Within r²SCAN+rVV10, bilayer ScTe3 is found to have an interlayer normal stiffness of 55.9 GPa/nm, a shear stiffness Ks of 13.4 GPa/nm and an interlayer gap d_gap (nucleus to nucleus) of 3.74 Å.
bilayer NbSeS was studied in r²SCAN+rVV10, where its interlayer normal stiffness equals 85.8 GPa/nm, its shear stiffness Ks equals 25.7 GPa/nm and its interlayer gap d_gap (nucleus to nucleus) equals 2.86 Å.
bilayer PbSb2S4 was studied in r²SCAN+rVV10, where its interlayer normal stiffness equals 37.2 GPa/nm, its shear stiffness Ks equals 14.5 GPa/nm and its interlayer gap d_gap (nucleus to nucleus) equals 2.80 Å.
Within r²SCAN+rVV10, bilayer Nb3Cl8 (remark: this method failed a lab check: normal stiffness) is found to have an interlayer normal stiffness of 54.3 GPa/nm.
Within r²SCAN+rVV10, bilayer ZrTe5 is found to have an interlayer normal stiffness of 42.1 GPa/nm, a shear stiffness Ks of 5.17 GPa/nm and an interlayer gap d_gap (nucleus to nucleus) of 2.05 Å.
Within r²SCAN+rVV10, bilayer Sb2S2O (remark: this method failed a lab check: normal stiffness) is found to have an interlayer normal stiffness of 77.3 GPa/nm.
bilayer SnSe was studied in r²SCAN+rVV10 (remark: this method failed a lab check: normal stiffness), where its interlayer normal stiffness equals 94.3 GPa/nm.
Within r²SCAN+rVV10, bilayer AgBiP2Se6 is found to have an interlayer normal stiffness of 40.9 GPa/nm, a shear stiffness Ks of 18.1 GPa/nm and an interlayer gap d_gap (nucleus to nucleus) of 3.08 Å.
Within r²SCAN+rVV10, bilayer HfTe3 is found to have an interlayer normal stiffness of 54.8 GPa/nm, a shear stiffness Ks of 14.3 GPa/nm and an interlayer gap d_gap (nucleus to nucleus) of 3.34 Å.
bilayer CuTeBr was studied in r²SCAN+rVV10 (remark: this method failed a lab check: normal stiffness), where its interlayer normal stiffness equals 67.3 GPa/nm.
bilayer LiAuI4 was studied in r²SCAN+rVV10 (remark: this method failed a lab check: normal stiffness), where its interlayer normal stiffness equals 43.5 GPa/nm.
Within r²SCAN+rVV10, bilayer HfNI (remark: this method failed a lab check: normal stiffness) is found to have an interlayer normal stiffness of 51.2 GPa/nm.
Within r²SCAN+rVV10, bilayer h-BN is found to have an interlayer normal stiffness of 101 GPa/nm, a shear stiffness Ks of 15.9 GPa/nm and an interlayer gap d_gap (nucleus to nucleus) of 3.30 Å.
bilayer CrPS4 was studied in r²SCAN+rVV10, where its interlayer normal stiffness equals 48.9 GPa/nm, its shear stiffness Ks equals 17.6 GPa/nm and its interlayer gap d_gap (nucleus to nucleus) equals 2.50 Å.
bilayer BiBr3 was studied in r²SCAN+rVV10 (remark: this method failed a lab check: normal stiffness), where its interlayer normal stiffness equals 33.6 GPa/nm.
Within r²SCAN+rVV10, bilayer HfGeTe4 is found to have an interlayer normal stiffness of 40.7 GPa/nm, a shear stiffness Ks of 24.7 GPa/nm and an interlayer gap d_gap (nucleus to nucleus) of 0.647 Å.
bilayer GaGeTe was studied in r²SCAN+rVV10, where its interlayer normal stiffness equals 36.4 GPa/nm, its shear stiffness Ks equals 12.3 GPa/nm and its interlayer gap d_gap (nucleus to nucleus) equals 3.53 Å.
Within r²SCAN+rVV10, bilayer PtTe is found to have an interlayer normal stiffness of 108 GPa/nm, a shear stiffness Ks of 42.8 GPa/nm and an interlayer gap d_gap (nucleus to nucleus) of 2.74 Å.
bilayer Bi4Te3Se3 was studied in r²SCAN+rVV10, where its interlayer normal stiffness equals 34.0 GPa/nm, its shear stiffness Ks equals 15.6 GPa/nm and its interlayer gap d_gap (nucleus to nucleus) equals 2.94 Å.
Within r²SCAN+rVV10, bilayer MgAl2S4 is found to have an interlayer normal stiffness of 43.3 GPa/nm, a shear stiffness Ks of 12.0 GPa/nm and an interlayer gap d_gap (nucleus to nucleus) of 3.25 Å.
bilayer As2PO5(OH) was studied in r²SCAN+rVV10 (remark: this method failed a lab check: normal stiffness), where its interlayer normal stiffness equals 44.9 GPa/nm.
bilayer CdCl(OH) was studied in r²SCAN+rVV10 (remark: this method failed a lab check: normal stiffness), where its interlayer normal stiffness equals 47.8 GPa/nm.
Within r²SCAN+rVV10, bilayer NiC4N2H8O4 (remark: this method failed a lab check: normal stiffness) is found to have an interlayer normal stiffness of 144 GPa/nm.
Within r²SCAN+rVV10, bilayer AgC2N2H2S2Cl (remark: this method failed a lab check: normal stiffness) is found to have an interlayer normal stiffness of 43.7 GPa/nm.
bilayer GeSe was studied in r²SCAN+rVV10 (remark: this method failed a lab check: normal stiffness), where its interlayer normal stiffness equals 84.4 GPa/nm.
Within r²SCAN+rVV10, bilayer NbOI2 (remark: this method failed a lab check: normal stiffness) is found to have an interlayer normal stiffness of 39.1 GPa/nm.
Within r²SCAN+rVV10, bilayer CdSeO3(H2O) (remark: this method failed a lab check: normal stiffness) is found to have an interlayer normal stiffness of 46.8 GPa/nm.
Within r²SCAN+rVV10, bilayer LiClO2 (remark: this method failed a lab check: normal stiffness) is found to have an interlayer normal stiffness of 57.5 GPa/nm.
bilayer HfSiTe was studied in r²SCAN+rVV10, where its interlayer normal stiffness equals 44.8 GPa/nm, its shear stiffness Ks equals 30.7 GPa/nm and its interlayer gap d_gap (nucleus to nucleus) equals 3.09 Å.
Within r²SCAN+rVV10, bilayer TiSe3 is found to have an interlayer normal stiffness of 62.9 GPa/nm, a shear stiffness Ks of 15.2 GPa/nm and an interlayer gap d_gap (nucleus to nucleus) of 3.19 Å.